{"formula": "C2H4FNO", "sg": "P-1", "xc": "PBE0", "calculated direct band gap [eV]": 7.338}
{"formula": "Co6PtPd", "sg": "P4/mmm", "case": "uniaxial [110] strain of +2.4%", "xc": "PBEsol+DMFT", "largest paramagnetic-state d-shell local moment at long times [μ_B]": 1.238, "largest instantaneous d-electron local moment [μ_B]": 1.762, "mass enhancement m*/m": 2.914}
{"formula": "Nb2W4Mo3", "sg": "P-3m1", "xc": "DFT-PBEsol", "formation energy [eV atom⁻¹]": -0.05}
{"formula": "CoPt2Ni5", "sg": "Cmmm", "case": "same cell size and shape as CoFe2Ni5", "xc": "DFT-r2SCAN", "net spin moment [μB/atom]": 0.77}
{"formula": "Ag2SbGaTe4", "sg": "C2", "xc": "PET-MAD-S 1.6 (machine-learned potential)", "energy relative to the Fmm2 ordering [meV/atom]": 21.01}
{"formula": "Mg2Sn4CN", "sg": "P-3m1", "xc": "DFT-r2SCAN", "calculated bandgap [eV]": 0.00}
{"formula": "Nb2CrN3", "sg": "I4/mmm", "xc": "DFT-PBEsol", "average volume per atom [A^3/atom]": 9.9}
{"formula": "YHfNi2", "sg": "P4/mmm", "case": "on the lattice of YHfIr2", "xc": "DFT-PBEsol", "D(E) averaged from about 0.2 eV below to about 0.2 eV above E_F [states/eV per atom]": 0.726, "average Fermi velocity [10⁵ m/s]": 3.902}
{"formula": "zinc aluminate spinel", "case": "under +3% shear between [001] and [110]", "xc": "G0W0+BSE", "BSE refractive index at 589 nm": 1.782, "experiment": "unstrained ZnAl2O4 (gahnite, Fd-3m): refractive index 1.78 (at 589 nm)"}
{"formula": "ZrCrN2", "sg": "P-6", "xc": "DFT-PBEsol", "average volume per atom [A^3/atom]": 10.5}
{"formula": "Cd5Al2", "sg": "I4/mmm", "case": "P = 2.5 GPa", "xc": "DFT-PBEsol", "D(E) averaged from about 0.2 eV below to about 0.2 eV above E_F [states/eV per atom]": 0.315}
{"formula": "Rh2MnGa", "sg": "Fm-3m", "case": "same cell size and shape as Co2MnGa", "xc": "LAK", "net spin moment [μB/atom]": 1.05}